## CuInSi<sub>4</sub>P<sub>4</sub> in P1, (111) surface
DFT (r2SCAN) results
remark: may be polar
surface energy: 1.20 J/m²

## Rh<sub>2</sub>GaAl in Fm-3m
DFT (r2SCAN) results
volume: 13.3 Å³ per atom

## HfTe5 in Cmcm
optB86b-vdW results
formation energy: -0.42 eV per atom

## MgPdAl<sub>6</sub>V<sub>8</sub>O<sub>32</sub> in R3, (0001) surface
r²SCAN+rVV10 results
semilocal ionisation energy: 9.20 eV
semilocal electron affinity: 7.29 eV

## Li<sub>6</sub>MgHf<sub>2</sub>Zr<sub>2</sub>N<sub>8</sub> in R-3m
DFT (r2SCAN) results
bulk modulus: 153 GPa

## CaBiNiSbO<sub>6</sub> in Pc
hybrid DFT (HSE06) results
magnetic moment: 0.00 μB per atom

## La3Pd4Zn7 in C2/m, (112) surface
DFT (r2SCAN) results
surface energy: 0.97 J/m²

## IrPt<sub>3</sub>Si<sub>2</sub> in P-4m2, (201) surface
DFT (PBEsol) results
surface energy: 2.11 J/m²

## Gd<sub>4</sub>Y<sub>12</sub>O<sub>23</sub> in P1
DFT (r2SCAN) results
remark: the magnetic order is undecided
largest atomic moment: 6.86 μB
magnetisation: 0.00 T
lead of parallel spins over the best other order: -1 meV per magnetic atom

## Cr<sub>2</sub>GeB<sub>2</sub> in P-4m2
DFT (r2SCAN) results
volume: 10.1 Å³ per atom

## CsNO3 in Pnma, (211) surface
r²SCAN+rVV10 results
surface energy: 0.23 J/m²

## HfAsN in Cmcm, (021) surface
DFT (r2SCAN) results
surface energy: 0.83 J/m²